ωB97X-D3(BJ) predicts that gaseous SnF(hmds)⁺ (doublet, cation of: (bis(trimethylsilyl)amido)fluorotin) has a Hirshfeld atomic charge of Sn of 0.68 e, a Hirshfeld atomic charge of F of -0.28 e, a summed Hirshfeld atomic charges of the bis(trimethylsilyl)amido ligand of 0.60 e, a Hirshfeld ρ_s(Sn) of 0.02, a Hirshfeld ρ_s(F) of 0.02 and a Hirshfeld spin population on the bis(trimethylsilyl)amido ligand of 0.96.